L10 CoPt, substitutional beryllium impurity at the cobalt site (BeCo), 1 of 16 replaced
functional: HISS
remark: doubtful: the cells may be in different spin or electronic states, so their differences needn't come from the stated change
density of states within about 0.4 eV of the Fermi energy: 0.301 states/eV per atom
spin polarization near the Fermi level: -32.86 %
cell spin magnetic moment: 38.45 μB